DFT results

monoclinic hafnium dioxide, Zr(Hf)–Sn(Hf), charge -1, spin 1/2, about C1 symmetry, nucleus: O with 3 Hf at 2.10 to 2.21 Å and 1 Sn at 2.35 Å, 2.35 Å from the atom with the most spin by r2SCAN on HSE06 geometries (remark: this charge is never the stable one; in a test radical the isotropic part was over 25% off the all-electron value) → Fermi contact hyperfine coupling a_iso of ¹⁷O -59.8 MHz, electron–nuclear dipolar coupling constant T for ¹⁷O (A∥ = A_iso + 2T) -5.83 MHz
alpha-Al2O3 (space group R-3c), La on Al's site next to Mg on Al's site, charge 0, spin 1/2, about C1 symmetry, nucleus: O with 4 Al at 1.86 to 1.99 Å, 2.74 Å from the atom with the most spin by PBEsol on HSE06 geometries → Fermi contact hyperfine coupling a_iso of ¹⁷O -2.75 MHz, electron–nuclear dipolar coupling constant T for ¹⁷O (A∥ = A_iso + 2T) -4.63 MHz, C_Q(¹⁷O) 2.11 MHz, atomic spin population (Voronoi partitioning) 0.027 electrons
monoclinic zirconium oxide, Co(Zr), charge 0, spin 5/2, about C1 symmetry, nucleus: O with 1 Co at 1.84 Å and 2 Zr at 2.11 to 2.18 Å, 1.84 Å from the atom with the most spin by PBEsol on HSE06 geometries → Fermi contact hyperfine coupling a_iso of ¹⁷O -15.0 MHz, electron–nuclear dipolar coupling constant T for ¹⁷O (A∥ = A_iso + 2T) 3.18 MHz, C_Q(¹⁷O) -1.21 MHz, atomic spin population (Voronoi partitioning) 0.400 electrons